Calculated properties

formula & space group & case & functional & remark & result & experiment \\
\hline
(11-20)-oriented Cs2PtC2 surface & P-3m1, #164 & t_film = 11.5 Å & PW91 & - & ionisation energy 1.94 eV & - \\
(11-20)-oriented SnSi3 surface & R3m, #160 & 8.1 Å slab, dangling bonds saturated with H & HSE06@PBE & - & ionisation energy 5.02 eV & - \\
ZrTaIr2Si2 & Pmn21, #31 & - & r2SCAN meta-GGA & - & density of states within about 0.4 eV of the Fermi energy 0.446 states/eV per atom & - \\
NiMn & P4/mmm & Cu substituting for Ni, 1 in 18 & DFT (PBEsol) & - & substitution energy 0.30 eV & - \\
pyrite-type TiO2 & Pa-3 & - & LAK & doubtful: it includes the strain energy of another functional's geometry & E_f -3.18 eV atom⁻¹ & TiO2 (rutile, P42/mnm): formation enthalpy -912.7 kJ/mol, or -3.153 eV/atom (298 K) \\
(010)-oriented Mg2ZnO3 surface & Immm, #71 & t_film = 6.4 Å & PBE0@PBE & - & electron affinity (EA) 2.09 eV & - \\
Mn2Fe3Pt3Ni4 & Pm & - & DFT (PBEsol) & - & average distance between Fe and its 12 nearest neighbours 2.588 Å; average distance between Mn and its 12 nearest neighbours 2.594 Å & - \\
ZrSnS4 & P2/m, #10 & substitutional P on the S site (next to 2 Sn and 1 Zr), 12.5% P-doped & PBE+D3(BJ) & - & unit-cell edge length a 5.473 Å; b-axis length 3.661 Å; unit-cell parameter c 6.539 Å; mean dopant–neighbour distance over the 3 closest atoms 2.622 Å; lattice volume change on a per-atom basis -2.216 % & - \\
In5P3As2 & R3m & - & DFT (PBEsol) & doubtful: the gap is so narrow that the bands may be inverted & effective mass of electrons 0.02 m₀ & - \\
(11-20)-oriented zinc silicon nitride surface & P3m1, #156 & t_film = 4.6 Å & DFT-LDA & - & electron affinity (EA) 4.82 eV & - \\
VWSi4 & Cmmm & (010) surface, 3.9 Å film & r2SCAN meta-GGA & - & density of states within about 0.2 eV of the Fermi energy 1.120 states/eV per atom & - \\
KIn2Ga & F-43m, #216 & - & TPSS & - & max. Γ phonon freq. (computed cell) 168.8 1/cm & - \\